chalcopyrite CuBSe₂, Bi at the Se position, 5% Bi | GGA-PBEsol (remark: doubtful) | total magnetic moment per cell 0.332 μB | maximum spin magnetic moment on a single atom 0.035 μB
tetragonal BaO2 (space group I4/mmm), Sc substituting for Ba, 5% Sc | r2SCAN+D3(BJ) | total magnetic moment per cell 1 μB | maximum spin magnetic moment on a single atom 0.679 μB
TiMnO₄ (space group P2/c), neutral Ti-site vacancy, 24-atom cell | BEEF-vdW (remark: not the ground state) | total magnetic moment per cell 7.999 μB | maximum spin magnetic moment on a single atom 2.356 μB
MnPt4Pd3 (space group I4/mmm), neutral Pt-on-Mn antisite, 32-atom cell | GGA-PBEsol (remark: doubtful) | total magnetic moment per cell 12.84 μB
Zn4P6N12O (space group I-43m), Sb substituting for Zn, 1 in 8 | GGA-PBEsol | total magnetic moment per cell 1 μB | maximum spin magnetic moment on a single atom 0.207 μB
orthorhombic SiS₂, Bi at the S position, 1 in 32 | TASK | total magnetic moment per cell 1.02 μB | maximum spin magnetic moment on a single atom 0.463 μB
BaNi₄O₈ (space group R3̄m), Mn at the Ni position (site 1 of 2), 1 in 8 | r2SCAN meta-GGA | total magnetic moment per cell 6.836 μB | maximum spin magnetic moment on a single atom 2.786 μB
AgIn₅Te₈ (space group P4̄2m), As at the Te position (next to 3 In), 1 in 16 | GGA-PBEsol (remark: doubtful) | total magnetic moment per cell 0.296 μB | maximum spin magnetic moment on a single atom 0.050 μB
InBiTe (space group Pnma), Sb at the Te position, 1 in 8 | HLE16 (remark: doubtful: the moment doesn't fit the electron count, so bands are partly filled on this k-mesh) | total magnetic moment per cell 0.559 μB | maximum spin magnetic moment on a single atom 0.144 μB
HfZr₄Se₁₀ (space group C2/m), neutral Se-site vacancy (site 1 of 5), 30-atom cell | r2SCAN+D3(BJ) (remark: doubtful: the moment doesn't fit the electron count, so bands are partly filled on this k-mesh) | total magnetic moment per cell 0.624 μB | maximum spin magnetic moment on a single atom 0.073 μB
Ruddlesden–Popper Sr3Ti2O7 (space group I4/mmm), Bi substituting for Sr (12-fold site), 1 in 6 | SCAN (remark: doubtful: the moment doesn't fit the electron count, so bands are partly filled on this k-mesh) | total magnetic moment per cell 0.749 μB | maximum spin magnetic moment on a single atom 0.180 μB
Te4O9 (space group R-3), Pd substituting for Te (6-fold site), 1 in 8 | SOGGA11 (remark: doubtful: the moment doesn't fit the electron count, so bands are partly filled on this k-mesh) | total magnetic moment per cell 0.530 μB | maximum spin magnetic moment on a single atom 0.087 μB
Al2BP3 (space group Cm), neutral B vacancy (site 2 of 2), 72-atom cell | r2SCAN meta-GGA (remark: doubtful: the moment doesn't fit the electron count, so bands are partly filled on this k-mesh) | total magnetic moment per cell 1.5 μB | maximum spin magnetic moment on a single atom 0.267 μB
Sr₃InRhO₆ (space group R3̄c), Ni at the Rh position, 1 in 4 | r2SCAN+rVV10 | total magnetic moment per cell 1 μB | maximum spin magnetic moment on a single atom 1.018 μB
Fr₂NaTlF₆ (space group Fm3̄m), neutral Tl-site vacancy, 40-atom cell | GGA-PBEsol | total magnetic moment per cell 3 μB
YSc2In3N6 (space group Pmm2), C substituting for N (site 3 of 6), 1 in 12 | GGA-PBEsol (remark: doubtful) | total magnetic moment per cell 0.374 μB | maximum spin magnetic moment on a single atom 0.129 μB
Co₂Ge₃O₈ (space group C2/m), Sb at the Ge position (site 2 of 2), 1 in 6 | optPBE-vdW | total magnetic moment per cell 11.03 μB | maximum spin magnetic moment on a single atom 2.465 μB
Mg₆MnFeO₈ (space group P4/mmm), S at the O position (next to 6 Mg), 1 in 16 | HSE06 hybrid DFT | total magnetic moment per cell 2 μB | maximum spin magnetic moment on a single atom 4.547 μB
MgAl2O4 (space group Cmcm), P substituting for Mg, 10% P | DFT-LDA | total magnetic moment per cell 1 μB | maximum spin magnetic moment on a single atom 0.401 μB
Zn6S5Se (space group C222), Ag substituting for Zn (next to 4 S), 1 in 12 | GGA-PBEsol (remark: doubtful) | total magnetic moment per cell 0.130 μB | maximum spin magnetic moment on a single atom 0.024 μB
Ti₃Sn₁₂S₁₅P₂Se₁₃ (space group Cm), far pair | rVV10 (remark: doubtful: the moment doesn't fit the electron count, so bands are partly filled on this k-mesh) | total magnetic moment per cell 0.747 μB | maximum spin magnetic moment on a single atom 0.104 μB
MgBi2O6 (space group P42/mnm), Pb substituting for Bi, 6.25% Pb | r2SCAN+rVV10 (remark: doubtful: the moment doesn't fit the electron count, so bands are partly filled on this k-mesh) | total magnetic moment per cell 0.750 μB | maximum spin magnetic moment on a single atom 0.079 μB
gamma-Ba₄Ta₂O₉ (space group P6₃/m), Re at the Ta position, 1 in 4 | rMS-RPBEl | total magnetic moment per cell 2 μB | maximum spin magnetic moment on a single atom 1.408 μB
TlTaF₆ (space group R3̄m), neutral F-site vacancy, 24-atom cell | r2SCAN meta-GGA | total magnetic moment per cell 0.999 μB | maximum spin magnetic moment on a single atom 0.569 μB